amorphous Hf-Si-Al-O (cation ratio Hf:Si:Al = 48:35:17) by r2SCAN+rVV10 (remark: a learned potential made the glass) => material density 5.94 g/cm³
amorphous Al60Si40 oxynitride with 8% N by r2SCAN+rVV10 (remark: a learned potential made the glass) => material density 2.85 g/cm³
amorphous ITO (Sn:In = 62:38) by r2SCAN+rVV10 (remark: a learned potential made the glass) => material density 6.744 g/cm³, Young's modulus E 119.388 GPa, average number of nearest neighbors per cation 5.859, average bond length 2.104 Å, formation energy E_f -1.766 eV atom⁻¹
amorphous Si-Ti-Ca-B-O (cation ratio Si:Ti:Ca:B = 56:21:13:10) by r2SCAN+rVV10 (remark: a learned potential made the glass) => mean Born effective charge (BEC) on boron atoms 2.28 e, mean Born effective charge (BEC) on calcium atoms 2.41 e, mean Born effective charge (BEC) on oxygen atoms -1.80 e, mean Born effective charge (BEC) on silicon atoms 3.38 e, mean Born effective charge (BEC) on titanium atoms 4.04 e